Crystal; Case; Theory; Remark; Adsorption energy (negative if bound) [eV]
imidazole adsorbed on α-cristobalite SiO2(101) with 4.9 single silanols per nm²; non-dissociative adsorption, θ = 0.61 nm⁻²; ωB97M-V//r²SCAN+rVV10; the same calculation in r2SCAN+rVV10 missed its lab check; -1.03
InMe3 adsorbed on amorphous Al2O3 with 7.2 OH per nm²; non-dissociative adsorption, θ = 0.90 nm⁻²; r²SCAN+rVV10; "not checked against measurements; one small patch, and a learned potential made the glass; the surface is metastable, as it has a lower form; at best metastable, as a reacted form is lower in r2SCAN+rVV10; a bond of the surface opens"; -1.33
hexafluorobutadiene adsorbed on Si(100)-(2×1), with one Cl on each dimer atom; non-dissociative adsorption, θ = 0.85 nm⁻²; HSE06-D3//r²SCAN+rVV10; not checked against measurements; -0.27
Si(OEt)4 adsorbed on fluorinated monoclinic HfO2(001), with 7.6 bridging F per nm²; non-dissociative adsorption, θ = 0.95 nm⁻²; rev-vdW-DF2//r²SCAN+rVV10; "not checked against measurements; one of several forms of this termination; the surface is metastable, as it has a lower form; at best metastable, as a reacted form is lower in r2SCAN+rVV10"; -1.55